At the r2SCAN+rVV10 level, the reaction O-GaEt2* + H → O-GaEt(CH2CH2)* + H2 (hydrogen abstraction by a radical; following O-H* + GaEt3 → O-GaEt2* + C2H6; the grafted Ga is bonded to one O and one OH of the surface) on α-cristobalite SiO2(101) with 4.9 single silanols per nm² (1.63 nm² cell) (remark: charges from the smooth valence density) shows a Bader charge of the reacting C atom at the transition state of -0.07 e.